Formula, Symmetry, System, Functional, Result
ZrHfCN, "P4/mmm, tetragonal", "neutral vacant C site (Va_C), 32-atom supercell, referenced to the pure elements", PBEsol, formation enthalpy 1.49 eV
NiH, Fm-3m, "(001) surface, 11.2 Å film", PBE, surface energy per unit area 1.23 J/m²
MgCd₂ZnS₂O₂(110) slab, "Amm2, orthorhombic", slab thickness = 3.5 Å, PBE, valence band maximum below the vacuum level 5.83 eV
LiCuS(101) slab, "P4₂/mmc, tetragonal", slab thickness = 9.5 Å, r2SCAN, surface energy per unit area 0.33 J/m²